We ran r2SCAN on the (001) tetragonal ZrTiN2 surface in No. 141 (4.4 Å thick film) and found that its mean nearest-neighbour distance is 2.103 Å, its vertical distance between the film's topmost and bottommost nuclei is 2.243 Å and its closest atom–atom distance is 2.052 Å.

When the (010) monoclinic Sc4FeGa surface in No. 15 (11.5 Å thick film) is calculated with r2SCAN, the mean nearest-neighbour distance is 2.625 Å, the vertical distance between the film's topmost and bottommost nuclei is 9.573 Å and the closest atom–atom distance is 2.468 Å.

When the (110) tetragonal GaSn2Bi surface in No. 122 (9.1 Å thick film) is calculated with PBEsol, the mean nearest-neighbour distance is 2.721 Å, the vertical distance between the film's topmost and bottommost nuclei is 7.810 Å and the closest atom–atom distance is 2.618 Å.

When a (11-20) film of PdSnSe2 (film thickness ~8 Å, plane indexed on the ordered lattice, Pb replacing the outermost Sn atoms) is calculated with PBEsol, the mean nearest-neighbour distance is 2.590 Å, the distance between the outermost atomic planes is 6.075 Å and the shortest interatomic distance between a substituted site and the remainder of the film is 2.897 Å.

When a (100) film of Pd2AuIn2 (about 11 Å thick (on the ordered crystal's own axes), with Cu for the outermost In) is calculated with PBEsol, the mean nearest-neighbour distance is 2.657 Å, the distance between the outermost atomic planes is 9.818 Å and the shortest interatomic distance between a substituted site and the remainder of the film is 2.574 Å.

We ran r2SCAN on the (101) tetragonal TiBi2 surface in No. 140 (6.7 Å thick film) and found that its mean nearest-neighbour distance is 2.817 Å, its vertical distance between the film's topmost and bottommost nuclei is 5.267 Å and its closest atom–atom distance is 2.681 Å.

We ran PBEsol on the (100) orthorhombic GdTiO3 surface in No. 62 (8.4 Å thick film) (remark: doubtful) and found that its mean nearest-neighbour distance is 2.005 Å, its vertical distance between the film's topmost and bottommost nuclei is 7.404 Å and its closest atom–atom distance is 1.835 Å.

When the (11-20) rhombohedral MgLuAlO4 surface in No. 160 (8.4 Å thick film) is calculated with HSE06, the mean nearest-neighbour distance is 1.906 Å, the vertical distance between the film's topmost and bottommost nuclei is 6.929 Å and the closest atom–atom distance is 1.743 Å.

When the (100) tetragonal AgCu2PSe4 surface in No. 121 (14.3 Å thick film) is calculated with r2SCAN, the mean nearest-neighbour distance is 2.312 Å, the vertical distance between the film's topmost and bottommost nuclei is 14.41 Å and the closest atom–atom distance is 2.169 Å.

We ran r2SCAN on the (11-20) rhombohedral PtAg2Cu3 surface in No. 160 (5.4 Å thick film) and found that its mean nearest-neighbour distance is 2.515 Å, its vertical distance between the film's topmost and bottommost nuclei is 4.316 Å and its closest atom–atom distance is 2.411 Å.

We ran r2SCAN on the (110) surface of Ag4SnSb in P4/mmm (7.8 Å film) and found that its mean nearest-neighbour distance is 2.832 Å, its vertical distance between the film's topmost and bottommost nuclei is 5.446 Å and its closest atom–atom distance is 2.794 Å.

When the (11-20) surface of Sc4Au2AgGa in R-3m (11.9 Å film) is calculated with r2SCAN, the mean nearest-neighbour distance is 2.831 Å, the vertical distance between the film's topmost and bottommost nuclei is 10.05 Å and the closest atom–atom distance is 2.706 Å.

We ran r2SCAN on the (10-10) hexagonal Hf2TiAl3 surface in No. 194 (9.2 Å thick film) and found that its mean nearest-neighbour distance is 2.751 Å, its vertical distance between the film's topmost and bottommost nuclei is 8.268 Å and its closest atom–atom distance is 2.565 Å.

When the (001) surface of YZr4N4 in I4/m (6.8 Å film) is calculated with r2SCAN, the mean nearest-neighbour distance is 2.222 Å, the vertical distance between the film's topmost and bottommost nuclei is 5.007 Å and the closest atom–atom distance is 2.148 Å.

We ran r2SCAN on the (11-20) hexagonal Mo4InGeC2 surface in No. 187 (6.2 Å thick film) and found that its mean nearest-neighbour distance is 2.208 Å, its vertical distance between the film's topmost and bottommost nuclei is 5.012 Å and its closest atom–atom distance is 1.990 Å.

We ran r2SCAN on the (100) orthorhombic Ca2MgPd2 surface in No. 71 (6.5 Å thick film) and found that its mean nearest-neighbour distance is 2.752 Å, its vertical distance between the film's topmost and bottommost nuclei is 4.367 Å and its closest atom–atom distance is 2.566 Å.

When the (100) surface of In3NSb2 in I-4m2 (6.3 Å film) is calculated with r2SCAN, the mean nearest-neighbour distance is 2.494 Å, the vertical distance between the film's topmost and bottommost nuclei is 5.306 Å and the closest atom–atom distance is 2.141 Å.

We ran r2SCAN+rVV10 on a sheet of Tl4ZrSe4 in C2/m (1 layer) and found that its mean nearest-neighbour distance is 2.831 Å, its distance between the outermost atomic planes is 5.117 Å, its a is 3.959 Å and its b is 18.23 Å.

When the (110) tetragonal VIr3In2 surface in No. 123 (8.2 Å thick film) is calculated with r2SCAN, the mean nearest-neighbour distance is 2.620 Å, the vertical distance between the film's topmost and bottommost nuclei is 7.032 Å and the closest atom–atom distance is 2.431 Å.

When the (100) tetragonal Hf3Al2 surface in No. 136 (7.5 Å thick film) is calculated with r2SCAN, the mean nearest-neighbour distance is 2.764 Å, the vertical distance between the film's topmost and bottommost nuclei is 6.486 Å and the closest atom–atom distance is 2.641 Å.

When a sheet of tetragonal Eu3Bi2S4F4 in No. 139 (2 layers thick) is calculated with rVV10, the mean nearest-neighbour distance is 2.594 Å, the distance between the outermost atomic planes is 28.90 Å and the mean interlayer spacing ⟨d⟩ is 16.11 Å.

We ran r2SCAN on the (11-20) hexagonal VNiGa surface in No. 194 (6.2 Å thick film) and found that its mean nearest-neighbour distance is 2.442 Å, its vertical distance between the film's topmost and bottommost nuclei is 4.551 Å and its closest atom–atom distance is 2.333 Å.

When the (100) monoclinic Mo2Rh2Pt5 surface in No. 12 (16.5 Å thick film) is calculated with r2SCAN, the mean nearest-neighbour distance is 2.677 Å, the vertical distance between the film's topmost and bottommost nuclei is 15.02 Å and the closest atom–atom distance is 2.589 Å.

When the (110) tetragonal Ti4VPd3 surface in No. 123 (8.1 Å thick film) is calculated with r2SCAN, the mean nearest-neighbour distance is 2.651 Å, the vertical distance between the film's topmost and bottommost nuclei is 6.497 Å and the closest atom–atom distance is 2.497 Å.

We ran HSE06 on the (010) surface of Cs2HfCl4Br2 in C2/m (14.7 Å film) and found that its mean nearest-neighbour distance is 2.730 Å, its vertical distance between the film's topmost and bottommost nuclei is 14.62 Å and its closest atom–atom distance is 2.387 Å.

We ran r2SCAN on the (11-20) trigonal NiPtBi2 surface in No. 164 (6.4 Å thick film) and found that its mean nearest-neighbour distance is 2.667 Å, its vertical distance between the film's topmost and bottommost nuclei is 4.324 Å and its closest atom–atom distance is 2.607 Å.

When the (10-10) surface of Ni2Cu3Al3 in P-62m (5.6 Å film) is calculated with r2SCAN, the mean nearest-neighbour distance is 2.460 Å, the vertical distance between the film's topmost and bottommost nuclei is 4.343 Å and the closest atom–atom distance is 2.405 Å.

When the (10-10) surface of TaMo2N3 in P-31m (8.6 Å film) is calculated with r2SCAN, the mean nearest-neighbour distance is 2.097 Å, the vertical distance between the film's topmost and bottommost nuclei is 7.020 Å and the closest atom–atom distance is 2.031 Å.

When the (11-20) hexagonal SrAuAs surface in No. 187 (4.4 Å thick film) is calculated with r2SCAN, the mean nearest-neighbour distance is 2.682 Å, the vertical distance between the film's topmost and bottommost nuclei is 2.409 Å and the closest atom–atom distance is 2.502 Å.

When the (001) tetragonal V4Rh4Co surface in No. 139 (7.3 Å thick film) is calculated with r2SCAN, the mean nearest-neighbour distance is 2.452 Å, the vertical distance between the film's topmost and bottommost nuclei is 5.465 Å and the closest atom–atom distance is 2.326 Å.

We ran r2SCAN on the (001) B1 yttrium antimonide surface (12.2 Å thick film) and found that its mean nearest-neighbour distance is 3.065 Å, its vertical distance between the film's topmost and bottommost nuclei is 9.535 Å and its closest atom–atom distance is 3.018 Å.

When the (11-20) rhombohedral CaPdCuGa surface in No. 160 (17.1 Å thick film) is calculated with r2SCAN, the mean nearest-neighbour distance is 2.588 Å, the vertical distance between the film's topmost and bottommost nuclei is 14.93 Å and the closest atom–atom distance is 2.455 Å.